According to DFT-PBEsol, NbCuO3 [R-3c] has an E_form of -1.99 eV/atom. According to SevenNet-0+D3(BJ) (machine-learned potential), MgZnCl4 [P2/m] (remark: without LO-TO splitting) has a maximum zone-center phonon frequency (no LO-TO splitting) of 280 cm⁻¹. At the WC level, MoCrN2 [P-3m1] (ordered, space group P-3m1, 62% unlike pairs) (remark: doubtful: the cells may differ in a second way, such as a distortion that only some of them made, so their differences needn't come from the stated change) shows a mean density of states in a window of roughly ±0.4 eV centred on EF of 0.612 states/eV per atom. At the DFT-r2SCAN level, MoWO6 [Cmm2] (remark: doubtful) shows a CBM effective mass of 0.44 mₑ. At the DFT-PBEsol level, RuNi [P4/mmm] shows a lattice parameter along the a axis of 2.559 Å, a unit-cell parameter c of 3.640 Å, a calculated density of 11.13 g/cm3 and an average nearest-neighbor distance of 2.559 Å. At the DFT-PBEsol level, FePt2Ni [Pmmm] (+2.4% uniaxial strain along [001]) shows a longest Fe bond length in the first coordination shell of 2.757 Å and an average lateral strain of -0.752 %. At the DFT-PBEsol level, Zr3HfSe8 [C2/m] (uniaxial strain ε = +1.2% along [100]) shows an energy relative to the unstrained structure of 0.626 meV per atom and a uniaxial stress (tension positive) of 0.720 GPa. At the MACE-MPA-0+D3(BJ) (machine-learned potential) level, tetragonal KHF2 (uniaxial strain ε = -1.5% along [110]) shows an energy relative to the unstrained structure of 0.595 meV per atom and a uniaxial stress (tension positive) of -0.917 GPa. According to DFT-PBEsol, TaPF [Cmmm] has a calculated density of 8.015 g/cm3, an average nearest-neighbor distance of 2.268 Å, a lattice parameter along the a axis of 7.709 Å, a b lattice parameter of 9.129 Å, a unit-cell parameter c of 2.719 Å and a Ta-site bond distance averaged over the first neighbor shell of 2.168 Å. According to rSCAN, AlBiLa2O6 [P4/mmm] (remark: doubtful) has a mean density of states in a window of roughly ±0.2 eV centred on EF of 0.415 states/eV per atom. According to DFT-r2SCAN, SbNbO4 [Cmmm] has a harmonic average of the effective mass of holes over crystal directions of 0.797 mₑ. At the DFT-r2SCAN level, NaNO2 [Imm2] (uniaxial strain ε = -0.8% along [010]) shows a CBM effective mass of 2.77 mₑ.